{"compound": "ordered Cs1.5K0.5Te", "space_group": "No. 115", "method": "DFT-PBEsol", "remark": "without LO-TO splitting", "highest phonon wavenumber at q = 0 (without LO–TO splitting) [cm⁻¹]": 91}
{"compound": "Li2AlO2F", "space_group": "No. 164", "method": "LAK", "atomic volume [Å3/atom]": 8}
{"compound": "Cu2Ag", "space_group": "No. 63", "system": "lattice fixed to that of Cu2In", "method": "DFT-PBEsol", "resistivity ρ at 300 K [μΩ cm]": 5}
{"compound": "TiRhAl2", "space_group": "No. 123", "method": "DFT-r2SCAN", "DOS within ~0.2 eV of EF [states/eV per atom]": 0.633, "mean Fermi velocity ⟨vF⟩ [10⁵ m/s]": 3.604, "modulus of rigidity (Hill average) [GPa]": 84.35, "Young's modulus (Voigt–Reuss–Hill average) [GPa]": 213.6, "elastic stiffness coefficient c11 [GPa]": 267.4, "elastic stiffness coefficient c12 [GPa]": 80.17}